Calculated properties

formula; space group; system; functional; remark; result
D022 VPd3; I4/mmm; -; r2SCAN+rVV10; -; computed VBM–CBM gap 0.00 eV
BaScAgS2Se; Cmcm; -; r2SCAN; -; "wavenumber of the lowest-lying optical phonon at the Brillouin zone centre (negative if imaginary) 40.06 1/cm; one-third of the trace of the high-frequency dielectric tensor 6.822; isotropically averaged refractive index n(λ → ∞) 2.612"
ScPtPd2; #123; at 15 GPa; r2SCAN; -; "near-Fermi-level density of states (DOS, window half-width ≈ 0.2 eV) 0.644 states/eV per atom; Fermi velocity averaged over the Fermi surface 4.051 10⁵ m/s"
MgLa3N; #221; -; PBEsol+SOC; -; computed VBM–CBM gap 0.00 eV
3R-MoSSe; R3m; +1.5% biaxial strain in the (0001) plane; GAM; -; computed E_g^dir 1.418 eV
ZrTiN2; #166; -; LDA; -; "near-Fermi-level density of states (DOS, window half-width ≈ 0.2 eV) 0.377 states/eV per atom; Fermi velocity averaged over the Fermi surface 6.931 10⁵ m/s; E − E(P-6m2) -85.55 meV per atom"
MgMoCu2; #123; -; PBEsol; -; "elastic stiffness constant C13 110.9 GPa; elastic stiffness constant C33 169.2 GPa; elastic stiffness constant C44 105.6 GPa; direction-averaged ω_p 6.027 eV; intraband plasma energy for polarisation parallel to the basal plane 6.843 eV; c-axis Drude plasma frequency 3.915 eV"
TiFeCoIn; #216; -; PET-OMAD-S (machine-learned potential); -; "Hill-averaged shear modulus G_H 90.62 GPa; aggregate Young's modulus Y (VRH) 233.4 GPa; elastic stiffness constant C11 295.7 GPa; elastic stiffness constant C12 127.2 GPa; elastic stiffness constant C44 95.15 GPa; VRH Poisson's ratio 0.288"
Sn3CdO4; #38; -; HSE06; doubtful: it includes the strain energy of another functional's geometry; ΔH_f -1.10 eV per atom
MgZnSe2; #156; -1% uniaxial strain along [0001]; r2SCAN; -; "lattice parameter a 4.112 Å; unit cell dimension c 6.655 Å; theoretical density 4.220 g/cm3; average nearest-neighbor distance 2.480 Å; distance from zinc to the closest atom in its first coordination shell 2.450 Å; distance from zinc to the furthest atom in its first coordination sphere 2.495 Å"
KH2I; #59; -; r2SCAN+D3(BJ); -; ΔH_f -0.92 eV per atom
Sc2CuRh3Si4; #21; -; PET-OMat-S (machine-learned potential); -; "Hill-averaged shear modulus G_H 59.53 GPa; aggregate Young's modulus Y (VRH) 157.6 GPa; highest zone-center phonon frequency of the computed cell 489.2 1/cm; alloy formation enthalpy from the I4/mmm parent compounds ScRh2Si2 and ScCu2Si2 25.36 meV per atom; VRH Poisson's ratio 0.324; polycrystalline longitudinal sound velocity 6.086 km/s"
Rb2PdOSe; #44; +5.4% shear strain between [010] and [001]; r2SCAN; without LO-TO splitting; highest Γ-point phonon frequency 417 1/cm
InGa6P7; R3m; -; r2SCAN+rVV10; -; atomic volume 20.8 A^3/atom
TiSn3O8; #71; -; HSE06; -; atomic volume 11.6 A^3/atom
ScAlO3; #11; -; PBEsol; -; wavenumber of the lowest-lying optical phonon at the Brillouin zone centre (negative if imaginary) 120.6 1/cm